Compound	Space group	System	Method	Remark	Result
BiIn17Al6O36	P1	-	DFT (r2SCAN)	-	calculated band gap 1.65 eV
rhombohedral Mn3WO6	R-3, #148	(11-20) surface	HSE06, as a correction to r2SCAN+rVV10	about 0.8 eV less on a face of like energy	ionisation energy by HSE06 5.64 eV; electron affinity by HSE06 at the most stable face 2.95 eV
tetragonal AgZn2InS4	I-42m, #121	neutral Zn vacancy defect	DFT (r2SCAN)	-	change of the net moment by a vacancy 0.00 μB
Co8Ir	I4/mmm	-	DFT (r2SCAN)	-	volume 11.4 Å³ per atom
rhombohedral CaVO2	R-3m, #166	(10-14) surface	r2SCAN+U	with the H2O split	adsorption energy of H2O on a metal or metalloid ion -1.04 eV; adsorption energy of CO on a metal or metalloid ion less that of H2O -0.13 eV
monoclinic Ag2CdSnSeS3	Cm, #8	neutral Se vacancy defect	r2SCAN+rVV10	-	change of the net moment by a vacancy 0.00 μB
orthorhombic AgBiSCl2	Cmcm, #63	-	optB86b-vdW	-	formation energy -0.74 eV per atom
CuAu-I ordered In0.5Ga0.5As	-	vanadium substitutional on Ga	the study of a defect (r2SCAN+rVV10, against HSE06's band edges)	-	defect's formation energy in mid-gap, under the growth that favours it 1.10 eV